Calculated properties

Q: What does r2SCAN meta-GGA give for a neutral vacancy on the O sublattice (V_O) in gadolinium nickel oxide GdNi7O12 (space group Im-3)?
A: The vacancy-induced Δμ_tot is 0.14 μ_B.

Task: estimate the r2SCAN meta-GGA result for a neutral Ca vacancy in Ca4Rh7Sb6 (space group Im-3m).
Answer: vacancy-induced Δμ_tot 0.00 μ_B

Task: estimate the r2SCAN+rVV10 result for a neutral vacancy on the N sublattice (V_N) in orthorhombic MgSnN2 (remark: unsure).
Answer: vacancy-induced Δμ_tot 0.00 μ_B

Task: estimate the HSE06 hybrid DFT result for a neutral O vacancy in CaSnO3 (space group R-3).
Answer: vacancy-induced Δμ_tot 0.00 μ_B

Q: What does r2SCAN meta-GGA give for a neutral Fe vacancy in Fe5Pd7 (space group C2/m)?
A: The vacancy-induced Δμ_tot is -2.95 μ_B.

Q: What does r2SCAN+rVV10 give for a neutral vacancy on the Te sublattice (V_Te) in LiGe3SbTe5 (space group R3m)?
A: The vacancy-induced Δμ_tot is 0.00 μ_B.

Task: estimate the r2SCAN+rVV10 result for a neutral In vacancy in AgIn2AsSe2 (space group I-4m2).
Answer: vacancy-induced Δμ_tot 0.00 μ_B

Q: What does r2SCAN meta-GGA give for a neutral vacancy on the O sublattice (V_O) in 2H-CuGaO2?
A: The vacancy-induced Δμ_tot is 0.00 μ_B.